DFT results

Crystal  Symmetry  Functional  Remark  Result
AuScSe2  P63/mmc  hybrid DFT (HSE06)  -  calculated minimum direct band gap 1.54 eV
Sn3O4  P21/c  DFT (r2SCAN)  -  calculated minimum direct band gap 2.39 eV
Cd(OH)2  P-3m1  r2SCAN+rVV10  -  calculated minimum direct band gap 2.62 eV
Ba3ErRhO6  R-3c  DFT (r2SCAN)  4f levels left out  calculated minimum direct band gap 2.60 eV
sodium yttrium oxide (NaYO2)  C2/m  hybrid DFT (HSE06)  -  calculated minimum direct band gap 5.96 eV
ReSm3O8  P2_1/c  hybrid DFT (HSE06)  4f levels left out  calculated minimum direct band gap 3.10 eV
BaCaPb  Pnma  hybrid DFT (HSE06)  -  calculated minimum direct band gap 0.66 eV
GaRbF4  Pmmn  DFT (r2SCAN)  -  calculated minimum direct band gap 6.68 eV
ScTlSe2  P6_3/mmc  HSE06+D3  -  calculated minimum direct band gap 1.99 eV; ρ 6.87 g cm⁻³
NaIrSe2  R-3m  hybrid DFT (HSE06)  -  calculated minimum direct band gap 1.90 eV
TmNaF4  I4_1/amd  hybrid DFT (HSE06)  4f levels left out  calculated minimum direct band gap 9.42 eV
lithium metaaluminate (LiAlO2)  P-3m1  hybrid DFT (HSE06)  -  calculated minimum direct band gap 8.15 eV